1. MgLi2SiTe4 (space group I-42m): r²SCAN formation energy -0.7 eV per atom
2. ZnSiSbAs (space group I212121): vdW-DF3-opt2 formation energy 0.0 eV per atom